Computed values

## gaseous HfF3(NMe2), name: (dimethylamido)trifluorohafnium
r²SCAN-D4//ωB97X-D3(BJ) results
remark: not checked against measurements; a structure keeps a stray imaginary mode
adiabatic ionization potential: 8.34 eV

## alpha-quartz SiO2 in P3221, Hf on Si's site next to interstitial H, charge +1
r2SCAN results
net atomic charge from Bader analysis for one O atom 0.9 Å from the center of the defect: -1.46 e
net atomic charge from Bader analysis for one O atom 2.1 Å from the center of the defect: -1.40 e
net atomic charge from Bader analysis for one Si atom 2.6 Å from the center of the defect: 3.22 e
net atomic charge from Bader analysis for one O atom 2.7 Å from the center of the defect: -1.41 e
net atomic charge from Bader analysis for one O atom 2.9 Å from the center of the defect: -1.41 e
net atomic charge from Bader analysis for one O atom 3.0 Å from the center of the defect: -1.61 e

## metal–ferroelectric–metal stack (P4mm BaTiO3 (001) film, RuO2 (110) electrodes with O termination, short-circuited), 11 cation planes thick, ending in BaO, rutile RuO2 strained to fit the film, single domain
spin-polarized r²SCAN+rVV10 on geometries relaxed without spin results
remark: the same calculation in r2SCAN+rVV10 missed its lab check; an interface reacted; sensitive to spin; includes any change in the interface's bonding
electron barrier change ΔΦ_n upon polarization switching (away from the electrode minus toward it): 0.01 eV

## CdTe (cadmium telluride) in #216, Mg on Cd's site at the Cd core of the 30° Shockley partial, Burgers vector 1/6⟨112⟩, line along ⟨110⟩, glide plane (111), core structure: glide set, unreconstructed, one defect per 18.5 Å of line
HSE06 on r²SCAN geometries results
remark: not checked against measurements
equilibrium charge state q at the dislocation core for E_F = E_VBM + E_g/2: 0.00 e
ground-state charge of the defect in bulk material away from the dislocation, E_F at the middle of the band gap: 0.00 e

## vacuum-separated Hf0.5Zr0.5O2 (001) slab containing 6 cation planes and constructed from the antipolar orthorhombic structure (space group Pbca), 10.0 x 5.2 x 5.1 Å reference cell for hkl, interleaved Hf and Zr planes, uncovered surfaces
one-shot HSE06 on r²SCAN+rVV10 orbitals and geometries results
remark: not checked against measurements; the k-mesh can miss a band edge
EA (bulk band edge, mean of both faces): 2.31 eV

## bcc Mo symmetric tilt Σ9 (114)/[1-10] GB with Ta solute, one segregated atom for every 0.84 nm² of boundary
r2SCAN results
remark: not checked against measurements
solute segregation energy at the fracture surface, lowest-energy site of both surfaces, relative to a substitutional site in bulk Mo (negative means attraction to the surface): 0.05 eV

## monoclinic-phase (001) HfO2 on top of a-SiO2, O atom (bonded to 2 Hf at 1.93 to 1.96 Å with an angle of 121°; 5.2 Å from the defect's centre; 0.3 Å into the monoclinic HfO2 from the interface) at interstitial H (charge -1; 1.3 Å into the amorphous SiO2 from the interface) in a stack
PBEsol ΔSCF on HSE06 geometries results
remark: atoms' shifts narrowly missed their lab check; one small model of the interface
O 1s chemical shift relative to the same atom in the absence of the defect: -0.17 eV
initial-state part of the defect-induced O 1s BE shift (same atom, with vs. without the defect): -0.18 eV
final-state (screening) contribution to the O 1s binding energy shift relative to the same atom in the defect-free structure: 0.01 eV

## bare rutile GeO2(110), etch step HCl(g) → Cl (on 1 Ge) + H (on 1 O) (HCl splitting its H-Cl bond, starting over Ge and O), 1.07 nm² cell
r²SCAN+rVV10 results
remark: sensitive to the slab's thickness
zero-point term in the energy of reaction, referenced to the separated reactants: 0.16 eV

## the gas-phase dissociative electron attachment e⁻ + Si(OSiH3) → Si⁻ + SiH3O
ωB97M-V//ωB97X-D3(BJ) results
remark: not checked against measurements
thermodynamic threshold energy at 0 K: 3.95 eV

## GaSb (gallium antimonide) in #216, 30° Shockley partial, Burgers vector 1/6⟨112⟩, line along ⟨110⟩, glide plane (111), core structure: Ga core: glide set, with its core atoms paired along the line; Sb core: glide set, unreconstructed, dipole array with cores 21 Å apart
r2SCAN results
remark: not checked against measurements; the cell has little or no gap, so it may not be converged
shortest Ga-Sb bond length at the Ga core: 2.61 Å
max. Ga-Sb bond length, Ga core: 2.76 Å
d(Ga-Ga) at the Ga core: 2.52 Å

## reaction of NH2OH, via its O atom, with the Ta2O5 cluster model TaO(OH)2-OTaO(OH)2 that breaks the Ta–O bond in aqueous solution, plus 3 explicit H2O, etchant conc. 1 M, route beginning with attachment of the incoming group to the metal
LC-ωPBE-D3(BJ)/SMD//B3LYP-D4 results
remark: this method missed its lab check; includes the metal's uptake of water; the metal may hold too few waters; forms with a further bridge, which can be much lower, were left out
product-complex free energy at 25 °C, referenced to the free reactants: -33.3 kJ mol⁻¹

## O interstitial in a monoclinic HfO2(010) stack sandwiched between TiN(001) electrodes, with 7.5 more O atoms per nm², sheet concentration of 9.4×10¹³ cm⁻² in monoclinic-phase HfO2, located 9.9 Å from the electrode's outer atomic plane at interface 2
HSE06 results
remark: one site in one model; a lone defect's would differ; far spins add noise; only one void was searched; not checked against measurements
formation energy with E_F at the electrode Fermi level, relative to O2 molecules: -0.03 eV

## gas-phase reaction RhI3 + SiH4 → RhHI2 + SiH3I
CCSD(T)//PBE0-D3(BJ) results
remark: not checked against measurements; a ground state's spin is unsure
ΔH(298 K) of reaction: -12.3 kJ mol⁻¹

## ZrO2 (Pca2₁) doped with Ti at 6.25% of the cation sublattice, (111) film with ε_xx = ε_yy = +2% in the film plane, one Zr30Ti2O64 SQS supercell, homogeneous reversal via space group Pbcm, O atoms traversing the cation planes
r²SCAN+rVV10 results
remark: not checked against measurements
switching barrier E_b: 146.8 meV per formula unit
end-point energy difference of the switching path (final minus initial) at fixed dopant arrangement: 5.5 meV per formula unit
spontaneous polarization P_s (half the switched charge along c): 74.3 μC cm⁻²
OOP spontaneous polarization: 42.4 μC cm⁻²

## Co(CH3NC(CH2)NCH3)* on Si-terminated CoSi2(111)
RPBE//rev-vdW-DF2 results
remark: the same calculation in rev-vdW-DF2 missed its lab check
energy of formation from Co(s), CH4(g), NH3(g) and H2(g): 5.80 eV

## RuH2F2 → RuHF2 + H (gas phase)
CCSD(T)//ωB97X-D3(BJ) results
remark: not checked against measurements
dissociation energy at 0 K: 2.41 eV

## a-InGaO (In:Ga = 2:1), O atom (bonded to 3 In and 1 Ga; 3.28 Å from the defect) at an O vacancy holding one H (charge -1; as H on metal; the missing O was bonded to 2 In and 1 Ga; nearest metals In at 1.4 Å, In at 1.9 Å, Ga at 2.2 Å, In at 3.4 Å and In at 3.4 Å)
r2SCAN results
remark: such values missed their lab check; a learned potential made the glass; metals trap two of the electrons, and in HSE06 such forms are almost never as stable as charge +1
nuclear quadrupole coupling constant C_Q of ¹⁷O: 2.54 MHz
quadrupole asymmetry parameter η: 0.80

## model ruthenium native oxide, disordered RuO2 on Ru(0001), OH density 3.8 per nm², reaction MoCl5 → MoCl4* + Cl* at a full inhibitor layer of bis(dimethylamino)dimethylsilane (bound by SiMe2(NMe2)2 + H* → SiC4H12N* + C2H7N; 1.9 per nm²), 1.57 nm² of surface per supercell
r²SCAN+rVV10 results
remark: not checked against measurements; from a constrained structure, not a true saddle; one patch of a glass that a learned potential made; other bonds change too
ΔE_TS (vs. separated reactants): -1.81 eV
change in transition-state energy on inhibition, inhibited minus uninhibited, most favourable site on each surface: 0.44 eV

## amorphous In-Zn oxide (In:Zn = 1:3), Zn atom (bonded to 4 O; 3.28 Å from the defect) at an O vacancy (charge +2; the missing O was bonded to 2 In and 2 Zn; nearest metals In at 1.6 Å, Zn at 2.8 Å, In at 2.8 Å, Zn at 3.2 Å and Zn at 3.2 Å)
HSE06 on r²SCAN geometries results
remark: such values missed their lab check; a learned potential made the glass; includes a lasting rearrangement of the glass
C_Q(⁶⁷Zn): -25.7 MHz

## gas-phase ion-pair formation e⁻ + GeMe2I2 → GeMe2I⁺ + I⁻ + e⁻
PBE0-D3(BJ)//ωB97X-D3(BJ) results
remark: not checked against measurements
thermodynamic threshold energy at 0 K: 6.72 eV

## gas-phase dissociative electron attachment e⁻ + GaMe2(SiH3) → GaMe2 + SiH3⁻
PBE0-D3(BJ)//ωB97X-D3(BJ) results
remark: not checked against measurements
thermodynamic threshold energy at 0 K: 1.57 eV

## (001)-oriented SrVO3/P4mm-PbZr0.5Ti0.5O3/SrVO3 heterostructure with VO2-terminated electrodes under short-circuit boundary conditions, 17 cation planes thick, ending in PbO, ordered alloy, cubic perovskite SrVO3 strained to fit the film, abrupt single-domain model, planes counted from the interface that the polarization points away from
r²SCAN+rVV10 results
remark: not checked against measurements
mean net Bader charge on the cations of cation layer 1: 1.45 e
mean net Bader charge on the cations of cation layer 2: 2.46 e
mean net Bader charge on the cations of cation layer 3: 1.40 e
mean net Bader charge on the cations of cation layer 4: 2.46 e
mean net Bader charge on the cations of cation layer 5: 1.40 e
mean net Bader charge on the cations of cation layer 6: 2.46 e

## baddeleyite-type hafnium oxide, F interstitial, atoms exchanged with reservoirs of the pure elements
rev-vdW-DF2 with HSE06 band edges results
remark: a lower state may be missing; not checked against measurements
E_form (E_F at midgap): -1.54 eV
favoured charge state with the Fermi energy at the middle of the band gap: -1 e

## Pd single atom + V_S(top) + V_S(bottom), nearest pair, in free-standing 1T-PtS2 monolayer
HSE06+rVV10 on r²SCAN+rVV10 geometries results
remark: the same calculation in r2SCAN+rVV10 missed its lab check; the empty opening is metastable
maximum binding energy over all sites, relative to the free atom (positive = bound): 4.21 eV
transition-state energy for penetration relative to the free atom: -1.65 eV
most favourable site energy, adatom on the perfect sheet taken as zero: -2.09 eV
saddle-point energy for permeation through the sheet, relative to an adatom on the pristine sheet: 0.48 eV